[r²SCAN+SOC] Ca₂Cu₃ZnGe₄ (space group P-4m2), neutral Cu-on-Ge antisite (site 2 of 3), 30-atom supercell, referenced to the pure elements (remark: doubtful: it includes the strain energy of another functional's geometry): defect formation enthalpy ΔHf = 0.33 eV
[rSCAN] SrZrTeO₆ (space group P312), neutral Zr self-interstitial, 27-atom supercell, referenced to the pure elements (remark: doubtful: it includes the strain energy of another functional's geometry): defect formation enthalpy ΔHf = -3.90 eV
[DFT (LDA)] CdIn₂GeN₄ (space group I-42m), neutral Ge-site vacancy, 32-atom supercell, referenced to the pure elements (remark: doubtful: it includes the strain energy of another functional's geometry): defect formation enthalpy ΔHf = 9.51 eV
[DFT-PBEsol] ZrPd3Ge3Si (space group Pm), neutral Zr vacancy, 32-atom cell, from the pure elements: defect formation enthalpy ΔHf = 2.18 eV
[DFT (LDA)] InGa2P3 (space group R3), neutral In-on-Ga antisite (site 1 of 2), 24-atom cell, from the pure elements (remark: doubtful: it includes the strain energy of another functional's geometry): defect formation enthalpy ΔHf = 0.38 eV
[DFT-PBEsol] Cd₅ZnSe₆ (space group P1), neutral Se-site vacancy (site 4 of 6), 24-atom supercell, referenced to the pure elements: defect formation enthalpy ΔHf = 2.76 eV
[PET-OMat-S (machine-learned potential)] Al₈P₃As₄Sb (space group Pm), neutral Sb-site vacancy, 64-atom supercell, referenced to the pure elements: defect formation enthalpy ΔHf = 2.19 eV
[r²SCAN+D3(BJ)-ATM] SrMoF₆ (space group P312), neutral F self-interstitial, 24-atom supercell, referenced to the pure elements: defect formation enthalpy ΔHf = -2.98 eV
[DFT-r2SCAN] ZrTa₄C₅ (space group I4/mmm), neutral Ta-site vacancy (site 1 of 2), 50-atom supercell, referenced to the pure elements: defect formation enthalpy ΔHf = 4.23 eV
[DFT-r2SCAN] Sn₃Si₅ (space group P-4m2), neutral Si-on-Sn antisite (site 1 of 2), in the tin-rich limit, using a cell of 32 atoms (remark: doubtful: it includes the strain energy of another functional's geometry): defect formation enthalpy ΔHf = -0.45 eV
[r²SCAN+SOC] In₂PSb (space group P1), neutral P-site vacancy (site 1 of 2), 36-atom supercell, referenced to the pure elements (remark: doubtful: it includes the strain energy of another functional's geometry): defect formation enthalpy ΔHf = 2.07 eV
[MS-B86bl] PtPd₄InGe (space group P4/mmm), neutral In-on-Pd antisite, 28-atom supercell, referenced to the pure elements (remark: doubtful: it includes the strain energy of another functional's geometry): defect formation enthalpy ΔHf = 0.11 eV
[optB88-vdW] In₂CrMnO₆ (space group P1), neutral O-site vacancy (site 2 of 6), 30-atom supercell, referenced to the pure elements (remark: doubtful: it includes the strain energy of another functional's geometry): defect formation enthalpy ΔHf = 4.45 eV
[DFT-PBEsol] Ti₃Mo₂Al (space group P4/mmm), neutral Al-on-Mo antisite, 24-atom supercell, referenced to the pure elements: defect formation enthalpy ΔHf = -0.91 eV
[PET-OMat-S (machine-learned potential)] TlGeSbBr₆ (space group P312), neutral Br self-interstitial, 27-atom supercell, referenced to the pure elements: defect formation enthalpy ΔHf = 0.51 eV
[PET-OMat-S+D3(BJ) (machine-learned potential)] Ga3P2As (space group C222), neutral P vacancy (site 2 of 3), 24-atom cell, from the pure elements: defect formation enthalpy ΔHf = 3.16 eV
[SevenNet-l3i5 (machine-learned potential)] Rb₂TeO₄ (space group I4/mmm), neutral O-site vacancy (next to 1 Te), 35-atom supercell, referenced to the pure elements: defect formation enthalpy ΔHf = 0.71 eV
[DFT-PBEsol] Ga₅Al₂As₇ (space group I-4m2), neutral Al-site vacancy, 28-atom supercell, referenced to the pure elements: defect formation enthalpy ΔHf = 3.62 eV
[PET-MAD-S 1.6 (machine-learned potential)] Sr2Au4Al3Ge (space group P-4m2), neutral Al vacancy (4-fold site), 40-atom cell, from the pure elements: defect formation enthalpy ΔHf = 0.60 eV
[DFT-HSE06] PtPd₃ (space group I4/mmm), neutral C at an interstitial site, in the palladium-rich limit, using a cell of 32 atoms (remark: doubtful: it includes the strain energy of another functional's geometry): defect formation enthalpy ΔHf = 0.15 eV
[DFT (LDA)] Hf₂Se₃ (space group R-3), neutral H at an interstitial site, in the selenium-rich limit, using a cell of 30 atoms (remark: doubtful: it includes the strain energy of another functional's geometry): defect formation enthalpy ΔHf = -0.20 eV
[DFT-r2SCAN] Hf3ZrSb2As2 (space group P3m1), neutral As interstitial, 32-atom cell, from the pure elements: defect formation enthalpy ΔHf = 3.18 eV
[DFT-PBEsol] Au2AgCuIn2 (space group P-4m2), neutral Cu interstitial, 24-atom cell, from the pure elements (remark: doubtful): defect formation enthalpy ΔHf = -0.30 eV
[r²SCAN+rVV10+SOC] In₂SSeTe, neutral Se-on-Te antisite in a sheet, 35-atom supercell, referenced to the pure elements (remark: doubtful: it includes the strain energy of another functional's geometry): defect formation enthalpy ΔHf = -0.69 eV